- Ba<sub>6</sub>SrAgSn<sub>8</sub>O<sub>24</sub> in Amm2, orthorhombic: r2SCANh calculated bandgap energy 1.6 eV
- KSrHfTaN<sub>4</sub> in P4/nmm, tetragonal: HSE06 calculated bandgap energy 1.7 eV
- ZnTa<sub>27</sub>WSi<sub>8</sub>N<sub>40</sub> in P-6m2, hexagonal: r2SCAN calculated bandgap energy 0.0 eV
- Lu<sub>2</sub>Te<sub>3</sub> in Fddd, orthorhombic: HSE06 calculated bandgap energy 1.2 eV
- Na2Ba5Mg3H18 in R-3: DD-RSH-CAM with spin-orbit coupling calculated bandgap energy 4.1 eV
- In2S3 in Ia-3: HSE06 calculated bandgap energy 1.6 eV [experiment: In2S3 (β, I41/amd): band gap = 2.1 eV (indirect)]
- Lu<sub>15</sub>BiO<sub>24</sub> in R-3, rhombohedral: HSE06 calculated bandgap energy 4.3 eV
- LaGaTe<sub>2</sub> in P2<sub>1</sub>/m, monoclinic: HSE06 calculated bandgap energy 1.5 eV